Computed values

The (11-20) surface of Ga3PSb2 (space group P3m1) (8.3 Å film) was studied in DFT-PBEsol, where its mean nearest-neighbor separation equals 2.489 Å, its geometric slab thickness excluding atomic radii equals 7.166 Å and its minimum interatomic distance equals 2.321 Å. Within DFT-PBEsol, the (10-10) surface of MgAl2B6 (space group P6/mmm) (4.5 Å film) is found to have a γ_surf of 2.9 J m-2. rhombohedral Au2AgZn4 (0001) (space group R-3m) (6.9 Å film) was studied in GAM, where its γ_surf equals 0.6 J m-2. Within r2SCAN+rVV10, a neutral interstitial N atom (N_i) in trigonal Mg3Y3IrPt2 (space group P31m) (27-atom cell, from the pure elements) is found to have a formation energy E_f of -1.5 eV. orthorhombic Ti3Se (010) (space group Cmcm) (4.7 Å film) was studied in DFT-PBEsol, where its density of states within about 0.2 eV of the Fermi energy equals 1.163 states/eV per atom. A neutral Zr-on-Al antisite in L12 ZrAl3 (space group Pm-3m) (32-atom cell) was studied in DFT (LDA), where its density of states within about 0.4 eV of the Fermi energy equals 0.424 states/eV per atom. Ge substituting for V in Y2V2O7 (space group Fd-3m) (1 in 8) was studied in DFT-r2SCAN, where its unit-cell edge length a equals 9.987 Å, its mean dopant–neighbour distance over the 6 closest atoms equals 1.906 Å and its change in average atomic volume equals -0.271 %. Within rVV10, a neutral Mo-site vacancy (VMo) (next to 3 Se and 3 Te) in hexagonal ordered MoS0.5SeTe0.5 (space group P-6m2) (36-atom cell) is found to have a calculated gap between the highest occupied and lowest unoccupied levels of 0.000 eV. monoclinic ordered Ti2In0.5Ga0.5 (110) (space group C2/m) (11.4 Å film) was studied in SevenNet-0 (machine-learned potential), where its γ_surf equals 1.6 J m-2. orthorhombic LaPt3Al2 (110) (space group Cmcm) (12.7 Å film) was studied in MACE-MPA-0 (machine-learned potential), where its γ_surf equals 1.3 J m-2. Within PET-OMat-S+D3(BJ) (machine-learned potential), substitutional Mg on the Bi site (MgBi) (next to 6 Te) in trigonal Bi2Sb4Se3Te6 (space group P3m1) (1 in 6) is found to have a ΔE_sub of -1.0 eV. Within DFT-PBEsol, tetragonal Cs2NbSeCl5 (space group I4mm) is found to have a bulk modulus K of 11 GPa. tetragonal MgSc4Ag (110) (space group P4/mmm) (9.2 Å film) was studied in DFT-HSE06, where its workfunction equals 3.0 eV. orthorhombic ordered Cs0.5Rb0.5S (space group Imm2) was studied in r2SCAN+rVV10, where its calculated largest gap near E_F equals 1.963 eV and its calculated gap between the highest occupied and lowest unoccupied levels equals 1.963 eV. Within DFT-HSE06, Ti4Ir4Si3Ge (space group Pm) is found to have an average volume per atom of 15 Å^3/atom. Within PET-MAD-S 1.6 (machine-learned potential), tetragonal Mg5LaAg4 (101) (space group P4/mmm) (9.7 Å film) is found to have a γ_surf of 1.0 J m-2.